Simulation summary

1. SrAs in P-6m2, (11-20) surface, 7.2 Å film: DFT (PBEsol) surface energy γ 0.9 J/m^2
2. tetragonal NbGaSr2O6(1 0 0) in I4/m, 8.3 Å thick: DFT (PBEsol) valence band maximum below the vacuum level 5.9 eV
3. rhombohedral SnPbTe2 in R3m: hybrid DFT (HSE06) formation energy -0.3 eV per atom
4. orthorhombic AlCo2Ti(1 0 0) in Imm2, 6.2 Å thick: DFT (PBEsol) near-Fermi-level density of states (DOS, window half-width ≈ 0.2 eV) 1.101 states/eV per atom, spin polarization near EF -38.35 %, maximum site-projected spin moment 0.965 μB
5. tetragonal Na4Ba4SeS3F4 in I4mm: DFT (r2SCAN) formation energy -2.6 eV per atom
6. orthorhombic Ti2As in Pnma: hybrid DFT (HSE06) near-Fermi-level density of states (DOS, window half-width ≈ 0.4 eV) 0.558 states/eV per atom
7. orthorhombic MoZrSi(0 0 1) in Pnma, 8.2 Å thick: DFT (r2SCAN) ⟨dNN⟩ 2.586 Å, z_max − z_min of the slab's atomic positions 6.580 Å, min. internuclear distance 2.503 Å
8. rhombohedral MoV6(11-20) in R-3, 11.1 Å thick: hybrid DFT (HSE06) near-Fermi-level density of states (DOS, window half-width ≈ 0.2 eV) 0.967 states/eV per atom
9. orthorhombic Sc3GeTe2(0 0 1) in Fddd, 6.0 Å thick: DFT (LDA) (remark: doubtful: it includes the strain energy of another functional's geometry) surface energy γ 1.5 J/m^2
10. tetragonal Al5AgNi4(1 1 0) in P4/mmm, 8.1 Å thick: DFT (r2SCAN) near-Fermi-level density of states (DOS, window half-width ≈ 0.2 eV) 0.450 states/eV per atom
11. orthorhombic ordered SrBa0.5Ca1.5NSb in Fmmm: DFT (PBEsol) S-wave velocity of the polycrystalline material 3.051 km/s, ΘD (elastic) 340.2 K
12. trigonal SnFe2Ba3O9 in P-3m1: hybrid DFT (HSE06) volume per atom 13 Å³ per atom
13. monoclinic ordered Zr0.5Ti0.5Se2 in P2/m, point defect C_Se (next to 1 Ti and 2 Zr), on 1 of 16 sublattice sites: DFT (LDA) (remark: doubtful: it includes the strain energy of another functional's geometry) energy of substitution 3.9 eV
14. monoclinic Cr2CoSe4 in C2/m: DFT (r2SCAN) magnetic moment 1.0 Bohr magnetons per atom
15. monoclinic ordered Hf0.8Zr0.2S1.6Te0.4 in C2/m: rVV10 computed band-gap energy 0.0 eV
16. monoclinic ordered Sc0.125Ga0.125Al0.75N in Pm, point defect Ga_Al^0 (site 2 of 6), vs. pure elements, 32 atoms/cell: r²SCAN+rVV10 ΔEf 1.9 eV
17. tetragonal Ti2GeO6(0 0 1) in P4_2/mnm, 8.8 Å thick: LDA+U valence band maximum below the vacuum level 6.4 eV
18. rhombohedral Al2Ga2Rh3 in R-3m, point defect Zn_Al, on 1 of 8 sublattice sites: hybrid DFT (HSE06) near-Fermi-level density of states (DOS, window half-width ≈ 0.4 eV) 0.346 states/eV per atom
19. cubic ordered Nb3Te0.5Se0.5 in Pm-3: DFT (PBEsol) bulk modulus B 180 GPa
20. trigonal ordered Rb0.5K0.5AgTe(11-20) in P-3m1, 11.8 Å thick: SG4 electron affinity (EA) 2.9 eV
21. NiLu, (010) thin film, ~8 Å thick, outermost Lu replaced by La: PBEsol+SOC work function φ 3.0 eV
22. rock-salt niobium carbide, point defect Rh_Nb, on 1 of 27 sublattice sites: DFT (PBEsol) near-Fermi-level density of states (DOS, window half-width ≈ 0.4 eV) 0.401 states/eV per atom
23. monoclinic Ge2Si5C in Cm: DFT (r2SCAN) unit-cell edge length a 9.259 Å, length of lattice vector b 3.671 Å, cell length c 8.895 Å
24. CdHg2Zn2Se5 in Cm: PBE0-1/3 computed largest spacing between adjacent energy levels near the Fermi level 2.006 eV, computed electronic gap between occupied and empty levels 2.006 eV
25. tetragonal IrSrSi in P4/nmm: MS2 near-Fermi-level density of states (DOS, window half-width ≈ 0.4 eV) 0.479 states/eV per atom
26. MgLa3AlS7 in P63, Br substituting for S (site 3 of 3), 1 in 14: mBEEF (remark: doubtful: the moment doesn't fit the electron count, so bands are partly filled on this k-mesh) M_tot per cell 0.559 μB, maximum site-projected spin moment 0.099 μB
27. Na5H4F in C2/m: hybrid DFT (HSE06) min. internuclear distance 2.352 Å
28. trigonal Al3NiRhIr in P3m1, point defect V_Rh^0, 36-site supercell: DFT (LDA) near-Fermi-level density of states (DOS, window half-width ≈ 0.4 eV) 0.441 states/eV per atom
29. Ag3Au2, (100) thin film, ~10 Å thick, outermost Ag replaced by Zn: HSEsol work function φ 4.7 eV
30. V5P3N in P63/mcm: hybrid DFT (HSE06) near-Fermi-level density of states (DOS, window half-width ≈ 0.4 eV) 0.581 states/eV per atom
31. tetragonal AgAuMn(1 1 0) in I4mm, 7.1 Å thick: r²SCAN+rVV10 (remark: doubtful) work function φ 4.5 eV
32. chalcopyrite SnCdSb2: hybrid DFT (HSE06) computed band-gap energy 0.2 eV